{"compound": "In2Ga3AlAs6", "space_group": "P1", "method": "HSE", "remark": "doubtful: it includes the strain energy of another functional's geometry", "energy relative to the C222 order [meV/atom]": -0.913}
{"compound": "Nb₂TaSi₆", "space_group": "P1", "method": "HSE", "remark": "doubtful: it includes the strain energy of another functional's geometry", "energy relative to the C222 order [meV/atom]": 0.114}